At the DFT (r2SCAN) level, trigonal BiPO<sub>4</sub> shows an electron polaron coupling constant α of 4.86, a polaronic binding energy of a conduction electron of 255 meV and an effective longitudinal optical phonon frequency of 49 meV. According to DFT (r2SCAN), hexagonal YGaO<sub>3</sub> (P6<sub>3</sub>cm) has an electronic contribution to the dielectric constant of 3.90, an ε<sub>0</sub> − ε<sub>∞</sub> of 8.45, a refractive index n of 1.98, a birefringence Δn of 0.004, a reflectivity below the band gap of 0.108 and an α<sub>e</sub> of 7.22 Å³ per formula unit. At the r²SCAN+rVV10 and r²SCAN level, orthorhombic strontium iodide (SrI<sub>2</sub>) (Pnma) shows an electron polaron coupling constant α of 2.86, a polaronic binding energy of a conduction electron of 53 meV, a m*<sub>pol</sub> (electron) of 1.2 m_0, a valence-band Fröhlich constant of 3.54, an E<sub>b</sub> (hole polaron) of 66 meV and a hole polaron effective mass of 2.3 m_0. According to r²SCAN+rVV10, tetragonal silver gallium selenide (AgGaSe<sub>2</sub>) (P-4m2) has a one-dimensional r.m.s. amplitude of vibration of silver atoms at 298 K of 0.202 angstrom, a one-dimensional r.m.s. amplitude of vibration of gallium atoms at 298 K of 0.118 angstrom and a one-dimensional r.m.s. amplitude of vibration of selenium atoms at 298 K of 0.131 angstrom.